formula; space group; case; functional; remark; result
c-boron arsenide; -; under +2.25% shear between [110] and [001]; PBEsol; -; "energy relative to the unstrained cell 3.213 meV/atom; shear stress 3.376 GPa"
ordered Ba0.5Sr0.5In0.25Ga0.75Al; I4mm, no. 107; under +4.5% shear between [110] and [001]; PBEsol; -; lowest optical phonon at the zone centre (negative if imaginary) 63.23 cm⁻¹
Al2B2N2SbAs; Cm; on the lattice of Ga2B2N2SbAs; PBEsol; without LO-TO splitting; highest zone-center phonon frequency 808 cm-1
ordered Mg0.5Cd0.5SnPAs; P1, no. 1; under uniaxial strain of +3% in the [100] direction, other dimensions fixed; r²SCAN; -; "energy relative to the unstrained cell 6.115 meV/atom; uniaxial stress, positive in tension 2.427 GPa"
Ta2MoSe4Te2; P3m1; -3.6% uniaxial strain along [11-20], other dimensions held; rVV10; -; "mean distance to the nearest neighbour 2.657 Å; shortest distance from Ta to its first shell of neighbours 2.616 Å; longest distance from Ta to its first shell of neighbours 2.643 Å"
TiSi2C3; P63mc, no. 186; -; PET-MAD-S 1.6+D3(BJ) (machine-learned potential); -; formation energy -0.27 eV/atom
Fe2BaC2; I4/mmm, no. 139; +3% equibiaxial strain in (001), other strain components zero; r²SCAN; without LO-TO splitting; highest zone-center phonon frequency 566 cm-1
ordered Ga0.25Al0.75As0.5P0.25Sb0.25; Pm, no. 6; -; optB86b-vdW; -; calculated band gap 0.19 eV